First-principles data

compound; symmetry; functional; result
Ti2Pd2Sn; Cmcm; r2SCAN meta-GGA; "average net Bader charge per Ti atom 1.20 e; average net Bader charge per Pd atom -1.06 e; average net Bader charge per Sn atom -0.27 e"
ilmenite-type zinc metatitanate; R3̄, rhombohedral; r2SCAN meta-GGA; "ratio of bulk modulus to shear modulus 3.09; longitudinal speed of sound 7.31 km s⁻¹; S-wave velocity VS 3.47 km s⁻¹; average elastic wave velocity vm 3.91 km s⁻¹; Debye temperature θD 535 K; κph,min 1.7 W/(m·K)"
KMo2SbO8; P-1; r2SCAN meta-GGA; "shear modulus of elasticity 19.0 GPa; Young's modulus (Y) 46.7 GPa; Poisson's ratio 0.23; volumetric mass density 4.29 g cm⁻³; bulk modulus (K) 21.0 GPa; elastic anisotropy index Aᵁ 2.8"
Ti₄GaSnN₂; P6̄m2, hexagonal; r2SCAN meta-GGA; volume 13.6 A^3/atom
Bi₂FeGaO₆; P2₁/c, monoclinic; r2SCAN+U shifted to the HSE06 gap; "refractive index in the long-wavelength limit 2.48; ε∞ 6.16; refractive index n (λ = 589 nm) 2.61; static electronic birefringence 0.037; double refraction for 589 nm light 0.043; νd 14"
Hf₃Rh₄Zn; R3̄m, rhombohedral; r2SCAN meta-GGA; "CIELAB lightness L* 67; a* 3; color parameter b* -2; CIELAB chroma C* 4"
Zr₃Pd₂Zn₄; Cccm, orthorhombic; r2SCAN meta-GGA; D(EF) 0.49 per eV per atom
Pd8GaAl2; Immm; r2SCAN meta-GGA; "average Bader volume per Pd atom 17.4 Å3; average Bader volume per Ga atom 11.7 Å3; average Bader volume per Al atom 6.0 Å3"